Computed values

When an O vacancy near the interface of amorphous Al2O3 on β-Ga2O3(-201) (1.4 Å into the amorphous Al2O3 from interface 1, total charge 0, reaction: the O vacancy + H2 → 2 H on its cations) is calculated with HISS (remark: one path at one site in one model; not checked against measurements), the energy of the final state relative to the neutral site alone and H2 in the gas is -1.00 eV.

We ran r²SCAN+rVV10 on oxygen vacancy (V_O) close to the interface between amorphous Al2O3 and amorphous In3GaZn2O8 (2.1 Å into the amorphous Al2O3 from interface 2, total charge 0, reaction: the O vacancy + H2 → 2 H on its cations) (remark: one path at one site in one model; may include a change elsewhere in the stack; not checked against measurements) and found that its energy of the final state relative to the neutral site alone and H2 in the gas is -0.58 eV.